Calculated properties

cubic NbMnFeAl (F-43m, no. 216) / PBEsol / volume per atom: 12.7 Å³/atom